Calculated properties

formula  system  method  remark  shortest bond length Mo-Cl [Å]  longest bond length Mo-Cl [Å]  bond length Mo-O (to the surface) [Å]  height above the adsorbate-free surface's top heavy atom [Å]
O-precovered Ru(0001) (0.25 ML, hcp sites, 2×2)  Mo atom (bonded to 5 Cl, and to O of the surface) of intact adsorbed MoCl5, coverage 0.99 × 10¹⁴ cm⁻²  r2SCAN+rVV10  at best metastable, as a reacted form is lower  2.31  2.63  2.06  1.6